Within r2SCAN+rVV10, the (001) surface of BaZrPt2 (Pmmn) is found to have a specific surface energy of 0.34 J m-2.
Within DFT-PBE, a (100)-oriented Ba3GeO surface (#221) is found to have a specific surface energy of 0.48 J m-2.
Within DFT-r2SCAN, a (111)-oriented NaPaIr2 surface (#225) is found to have a specific surface energy of 0.95 J m-2.
Within r2SCAN+rVV10, the (010) surface of La2Ni2Cd (Cmmm) (no spin) is found to have a specific surface energy of 1.01 J m-2.
Within DFT-r2SCAN, a (131)-oriented Hf3Nb2B6 surface (#65) is found to have a specific surface energy of 2.96 J m-2.
a (0001)-oriented thallium trichloride surface (#190) was studied in r2SCAN+rVV10, where its specific surface energy equals 0.32 J m-2.
The (21-31) surface of PbMo6S8 (R-3) was studied in DFT-r2SCAN, where its specific surface energy equals 0.53 J m-2.
Within DFT-r2SCAN, the (101) surface of CaCuN (P42/mmc) is found to have a specific surface energy of 1.26 J m-2.
Within r2SCAN+rVV10, a (12-1)-oriented YBiO4 surface (#15) is found to have a specific surface energy of 1.05 J m-2.
Within DFT-r2SCAN, a (101)-oriented La2NiSb surface (#62) is found to have a specific surface energy of 0.81 J m-2.
Within r2SCAN+rVV10, the (211) surface of CaPt3O4 (Pm-3n) is found to have a specific surface energy of 1.58 J m-2.
a (0001)-oriented NiPt2B2 surface (#166) (no spin) was studied in DFT-PBE, where its specific surface energy equals 1.52 J m-2.
Within DFT-r2SCAN, a (11-21)-oriented HfZr2 surface (#191) is found to have a specific surface energy of 2.03 J m-2.
The (001) surface of RaAl2Ge2 (I4/mmm) (another cut) was studied in DFT-r2SCAN, where its specific surface energy equals 1.07 J m-2.
a (0001)-oriented SrLa4Y5 surface (#187) (another cut) was studied in DFT-PBE, where its specific surface energy equals 0.58 J m-2.
Within r2SCAN+rVV10, a (100)-oriented caesium nitrite surface (#44) is found to have a specific surface energy of 0.16 J m-2.
Within r2SCAN+rVV10, a (103)-oriented Hf2Hg surface (#139) is found to have a specific surface energy of 1.91 J m-2.
Within r2SCAN+rVV10, a (001)-oriented Y2CuO2Br3 surface (#11) (another cut) is found to have a specific surface energy of 0.39 J m-2.
a (001)-oriented Pt2Be surface (#139) was studied in DFT-PBE, where its specific surface energy equals 1.67 J m-2.
Within r2SCAN+rVV10, a (210)-oriented CsCa(CN)3 surface (#225) (remark: perhaps lowered by a distortion) is found to have a specific surface energy of 0.27 J m-2.
Within DFT-r2SCAN, the (0001) surface of Cs2Pt3AgTl4 (P6/mmm) is found to have a specific surface energy of 0.02 J m-2.
a (211)-oriented Hf2RePd surface (#225) was studied in r2SCAN+rVV10, where its specific surface energy equals 2.74 J m-2.
Within DFT-r2SCAN, a (001)-oriented distrontium zinc disilicate surface (#113) (another cut) (remark: may be polar) is found to have a specific surface energy of 2.39 J m-2.
Within DFT-r2SCAN, a (211)-oriented spinel dimagnesium silicate surface is found to have a specific surface energy of 1.75 J m-2.
Within r2SCAN+rVV10, a (110)-oriented KRaAs surface (#216) is found to have a specific surface energy of 0.47 J m-2.
The (112) surface of AcIrSi (I41md) was studied in DFT-r2SCAN, where its specific surface energy equals 1.01 J m-2.
The (0001) surface of Au3ScO6 (P-3m1) was studied in r2SCAN+rVV10, where its specific surface energy equals 0.27 J m-2.
Within DFT-r2SCAN, a (100)-oriented vanadium metal surface (#229) is found to have a specific surface energy of 2.60 J m-2. When V (bcc, Im-3m) is measured, the mean surface energy is 2.5 J/m².
Within DFT-PBE, a (100)-oriented LaIr2Sn2 surface (#129) is found to have a specific surface energy of 0.92 J m-2.
a (001)-oriented Pt4AuInP surface (#123) was studied in DFT-r2SCAN, where its specific surface energy equals 0.96 J m-2.
Within r2SCAN+rVV10, a (0001)-oriented ScPdAs surface (#186) is found to have a specific surface energy of 1.66 J m-2.
The (0001) surface of ScTaN2 (P63/mmc) was studied in DFT-PBE, where its specific surface energy equals 2.82 J m-2.